- Hf$_{2}$ZrS$_{4}$Se$_{2}$ (Cm, no. 8), sheet, 1 layer: MGGAC (remark: doubtful) valence band maximum below the vacuum level 6.65 eV